Simulation summary

## orthorhombic Al2Mn4ScLaMg2 (C222, no. 21)
PET-OMat-S (machine-learned potential) results
G_Hill: 24.57 GPa
E_VRH: 65.86 GPa
frequency of the highest optical mode at Γ in the computed cell: 328.8 cm-1
ΔH_mix relative to MgLaMn2Al (I-4m2) and MgScMn2Al (I-4m2): 18.23 meV atom⁻¹
Poisson's ratio (Voigt–Reuss–Hill average): 0.340
polycrystalline longitudinal sound velocity: 4.698 km/s

## monoclinic InLu3C2F4 (Cm, no. 8)
DFT-PBEsol results
G_Hill: 58.23 GPa
E_VRH: 145.2 GPa
Poisson's ratio (Voigt–Reuss–Hill average): 0.247
polycrystalline longitudinal sound velocity: 4.388 km/s
transverse wave speed c_T in a polycrystalline solid: 2.545 km/s

## orthorhombic BeSrBaAs2 (Cmc21, no. 36)
PET-OMAD-S (machine-learned potential) results
G_Hill: 27.01 GPa
E_VRH: 65.70 GPa
Poisson's ratio (Voigt–Reuss–Hill average): 0.216
polycrystalline longitudinal sound velocity: 4.053 km/s
transverse wave speed c_T in a polycrystalline solid: 2.439 km/s
Debye temperature Θ_D from the average sound velocity: 264.2 K

## tetragonal CdZnMg2O4 (I-4, no. 82)
MACE-MPA-0 (machine-learned potential) results
G_Hill: 34.55 GPa
E_VRH: 93.01 GPa
frequency of the highest optical mode at Γ in the computed cell: 499.5 cm-1
ΔH_mix relative to MgCdO2 (I-42d) and MgZnO2 (I-42d): 11.61 meV atom⁻¹
Poisson's ratio (Voigt–Reuss–Hill average): 0.346
polycrystalline longitudinal sound velocity: 5.690 km/s

## hexagonal InZr4O2S (P-6m2, no. 187)
SevenNet-0 (machine-learned potential) results
G_Hill: 45.00 GPa
E_VRH: 121.5 GPa
single-crystal elastic constant C11: 231.1 GPa
single-crystal elastic constant C12: 162.5 GPa
single-crystal elastic constant C13: 67.46 GPa
single-crystal elastic constant C33: 192.4 GPa

## orthorhombic CuCo2Zr2 (Immm, no. 71)
PET-OMat-S (machine-learned potential) results
G_Hill: 36.70 GPa
E_VRH: 101.5 GPa
Poisson's ratio (Voigt–Reuss–Hill average): 0.383
polycrystalline longitudinal sound velocity: 4.966 km/s
transverse wave speed c_T in a polycrystalline solid: 2.165 km/s
Debye temperature Θ_D from the average sound velocity: 292.4 K

## triclinic Zr2SnSe3S3 (P1, no. 1)
rVV10 results
G_Hill: 16.35 GPa
E_VRH: 42.01 GPa
Poisson's ratio (Voigt–Reuss–Hill average): 0.285

## trigonal TiZr2Zn3N6 (P31m, no. 157)
PET-OMat-S+D3(BJ) (machine-learned potential) results
G_Hill: 67.72 GPa
E_VRH: 180.8 GPa
frequency of the highest optical mode at Γ in the computed cell: 689.1 cm-1
ΔH_mix relative to ZnZrN2 (P3m1) and ZnTiN2 (P3m1): 6.832 meV atom⁻¹
Poisson's ratio (Voigt–Reuss–Hill average): 0.335
polycrystalline longitudinal sound velocity: 6.727 km/s

## trigonal Mg2Cd2SeTe3 (P3m1, no. 156)
PET-OMat-S (machine-learned potential) results
G_Hill: 13.33 GPa
E_VRH: 35.63 GPa
single-crystal elastic constant C11: 55.55 GPa
single-crystal elastic constant C12: 30.10 GPa
single-crystal elastic constant C13: 23.17 GPa
single-crystal elastic constant C33: 62.16 GPa

## tetragonal Mg2CaNAs (P4/mmm, no. 123)
DFT-PBEsol results
G_Hill: 65.87 GPa
E_VRH: 155.0 GPa
single-crystal elastic constant C11: 166.8 GPa
single-crystal elastic constant C12: 57.79 GPa
single-crystal elastic constant C13: 27.04 GPa
single-crystal elastic constant C33: 164.7 GPa

## monoclinic Cd2Si2As3N (C2, no. 5)
PET-OMat-S (machine-learned potential) results
G_Hill: 32.82 GPa
E_VRH: 85.08 GPa
frequency of the highest optical mode at Γ in the computed cell: 793.4 cm-1
ΔH_mix relative to CdSiAs2 (I-42d) and CdSiN2 (I-42d): 90.15 meV atom⁻¹
Poisson's ratio (Voigt–Reuss–Hill average): 0.296
polycrystalline longitudinal sound velocity: 4.694 km/s

## orthorhombic In3Cd2NaBa6 (Immm, no. 71)
PET-MAD-S 1.6 (machine-learned potential) results
G_Hill: 13.16 GPa
E_VRH: 33.06 GPa
frequency of the highest optical mode at Γ in the computed cell: 129.1 cm-1
ΔH_mix relative to Ba2CdIn (Fm-3m) and Ba2NaIn (Fm-3m): -3.186 meV atom⁻¹
Poisson's ratio (Voigt–Reuss–Hill average): 0.256
polycrystalline longitudinal sound velocity: 2.833 km/s

## orthorhombic Sn4Ge3Si3 (Imm2, no. 44)
MACE-MPA-0 (machine-learned potential) results
G_Hill: 21.72 GPa
E_VRH: 58.08 GPa
Poisson's ratio (Voigt–Reuss–Hill average): 0.337
Vickers hardness (empirical model): 3.280 GPa
polycrystalline longitudinal sound velocity: 4.279 km/s
transverse wave speed c_T in a polycrystalline solid: 2.121 km/s

## Zr6CdAg (Pm-3)
MACE-MPA-0 (machine-learned potential) results
G_Hill: 37.32 GPa
E_VRH: 99.21 GPa
single-crystal elastic constant C11: 164.1 GPa
single-crystal elastic constant C12: 63.21 GPa
single-crystal elastic constant C44: 30.44 GPa
Poisson's ratio (Voigt–Reuss–Hill average): 0.329

## rhombohedral HgK2Rb2P2 (R-3m, no. 166)
PET-MAD-S 1.6+D3(BJ) (machine-learned potential) results
G_Hill: 7.22 GPa
E_VRH: 19.15 GPa
single-crystal elastic constant C11: 29.94 GPa
single-crystal elastic constant C12: 13.06 GPa
single-crystal elastic constant C13: 9.85 GPa
single-crystal elastic constant C33: 40.82 GPa

## Sr2LuFeO6 (Fm-3m)
HSEsol results
remark: not the ground state
G_Hill: 89.10 GPa
E_VRH: 227.5 GPa
single-crystal elastic constant C11: 338.6 GPa
single-crystal elastic constant C12: 85.40 GPa
single-crystal elastic constant C44: 70.21 GPa
largest atomic spin magnetic moment: 2.674 Bohr magnetons

## cubic Cu3Hf (Pm-3m, no. 221)
SevenNet-0 (machine-learned potential) results
G_Hill: 22.82 GPa
E_VRH: 63.45 GPa
single-crystal elastic constant C11: 123.1 GPa
single-crystal elastic constant C12: 83.07 GPa
single-crystal elastic constant C44: 24.92 GPa
Poisson's ratio (Voigt–Reuss–Hill average): 0.390

## rhombohedral CsCP (R3m, no. 160)
DFT (LDA) results
G_Hill: 2.35 GPa
E_VRH: 6.60 GPa
frequency of the highest optical mode at Γ in the computed cell: 1220 cm-1
Poisson's ratio (Voigt–Reuss–Hill average): 0.405
polycrystalline longitudinal sound velocity: 2.328 km/s
transverse wave speed c_T in a polycrystalline solid: 0.931 km/s

## orthorhombic AlCa2NO2 (Cmc21, no. 36)
DFT-PBEsol results
G_Hill: 30.92 GPa
E_VRH: 84.75 GPa
Poisson's ratio (Voigt–Reuss–Hill average): 0.370
polycrystalline longitudinal sound velocity: 7.167 km/s
transverse wave speed c_T in a polycrystalline solid: 3.251 km/s

## Y2Sc2AlN5 (R-3m)
PET-OMat-S (machine-learned potential) results
G_Hill: 109.5 GPa
E_VRH: 272.2 GPa
single-crystal elastic constant C11: 327.7 GPa
single-crystal elastic constant C12: 115.6 GPa
single-crystal elastic constant C13: 81.08 GPa
single-crystal elastic constant C33: 379.3 GPa

## tetragonal Hf3Ba4O10 (I4/mmm, no. 139)
MACE-MPA-0+D3(BJ) (machine-learned potential) results
G_Hill: 77.70 GPa
E_VRH: 197.0 GPa
single-crystal elastic constant C11: 272.5 GPa
single-crystal elastic constant C12: 74.68 GPa
single-crystal elastic constant C13: 80.57 GPa
single-crystal elastic constant C33: 254.3 GPa

## Mg2AgInSe4 (Cm)
PET-MAD-S 1.6 (machine-learned potential) results
G_Hill: 14.78 GPa
E_VRH: 39.89 GPa
Poisson's ratio (Voigt–Reuss–Hill average): 0.350
polycrystalline longitudinal sound velocity: 3.771 km/s
transverse wave speed c_T in a polycrystalline solid: 1.812 km/s
Debye temperature Θ_D from the average sound velocity: 202.0 K

## H2InBr5 (P1)
PET-OMat-S+D3(BJ) (machine-learned potential) results
G_Hill: 4.39 GPa
E_VRH: 10.82 GPa
Poisson's ratio (Voigt–Reuss–Hill average): 0.232

## NbFeAs (F-43m)
PET-OMat-S+D3(BJ) (machine-learned potential) results
G_Hill: 112.8 GPa
E_VRH: 285.8 GPa
single-crystal elastic constant C11: 373.1 GPa
single-crystal elastic constant C12: 120.3 GPa
single-crystal elastic constant C44: 104.5 GPa
Poisson's ratio (Voigt–Reuss–Hill average): 0.267